Computed values

- CdZnSe2 (space group P3m1): PBE relative total energy (Pmc21 phase taken as zero) 15.65 meV atom⁻¹